Calculated properties

Calculations on monoclinic Sr₂HfPtO₆ (space group C2/m) with HSE06 hybrid DFT yield a minimum distance from Sr to its nearest neighbors of 2.541 Å and a longest Sr bond length in the first coordination shell of 3.157 Å.
With r2SCAN meta-GGA, we obtain for Sr12Si3GeO4 (space group Pm) a minimum distance from Sr to its nearest neighbors of 2.563 Å and a longest Sr bond length in the first coordination shell of 2.566 Å.
With r2SCAN meta-GGA, we obtain for monoclinic Sr₂RuCuZn₆ (space group C2/m) a minimum distance from Sr to its nearest neighbors of 3.355 Å and a longest Sr bond length in the first coordination shell of 4.276 Å.
With r2SCAN meta-GGA, we obtain for monoclinic Sr₅LaN₄ (space group C2/m) a minimum distance from Sr to its nearest neighbors of 2.515 Å and a longest Sr bond length in the first coordination shell of 2.781 Å.
Calculations on monoclinic BaSrZr₂As₄O₁₆ (space group C2/m) with r2SCAN meta-GGA yield a minimum distance from Sr to its nearest neighbors of 2.648 Å and a longest Sr bond length in the first coordination shell of 2.676 Å.
Calculations on SrN6 (space group P21/m) with r2SCAN meta-GGA yield a minimum distance from Sr to its nearest neighbors of 2.695 Å and a longest Sr bond length in the first coordination shell of 2.961 Å.